Calculated properties

Crystal, Symmetry, Case, Functional, Remark, Result
Sc2MnGe2, P4/mbm, "(100) surface, 6.5 Å film", HISS, not the ground state; doubtful, spin polarization around the Fermi energy 49.41 %
Cr2Se3, "P-31c, no. 163", "Ni substitutional on Cr (Ni_Cr) (site 2 of 3), 1 out of 16", r2SCAN, "doubtful: the average over energy may be far from the value at the Fermi level itself, and can even change the other way", spin polarization around the Fermi energy 80.34 %
Cu3Au-type TiPt3, -, "Cr substitutional on Ti (Cr_Ti), 1 out of 8", PBEsol, -, spin polarization around the Fermi energy 27.48 %; net magnetic moment of the simulation cell (spin only) 3.818 Bohr magnetons; largest atomic spin magnetic moment 3.010 Bohr magnetons
Hf2Zr2VS10, C2/m, "neutral Hf-on-Zr antisite, 30-atom cell", rVV10, -, spin polarization around the Fermi energy 74.45 %; net magnetic moment of the simulation cell (spin only) 2 Bohr magnetons; largest atomic spin magnetic moment 0.998 Bohr magnetons